Computed values

| Compound | Case | Method | Remark | ¹⁷O C_Q [MHz] |
|---|---|---|---|---|
| amorphous InGaZnO4 | O atom (bonded to 2 In and 1 Zn; 3.18 Å from the defect) at an O vacancy holding one H (charge -1; as H on metal; the missing O was bonded to 1 In, 1 Ga and 1 Zn; nearest metals In at 1.8 Å, Zn at 1.9 Å, Ga at 2.1 Å, In at 2.7 Å and In at 3.5 Å) | LAK on r²SCAN geometries | such values missed their lab check; a learned potential made the glass; it may ionize in a larger cell; metals trap two of the electrons, and in HSE06 such forms are almost never as stable as charge +1 | 3.72 |